DFT results

* Al2In4P3Sb3 (space group Cm, no. 8), Ge_Al (next to 3 P and 1 Sb), 25% Ge: r2SCAN meta-GGA a-axis lattice constant 15.97 Å, length of lattice vector b 4.323 Å, lattice parameter c 10.24 Å, average distance from the dopant site to its 4 nearest neighbors 2.617 Å, per-atom volume change ΔV/V_0 0.664 %
* NiRuMo6 (space group Pm-3, no. 200): DFT (PBEsol) a-axis lattice constant 4.882 Å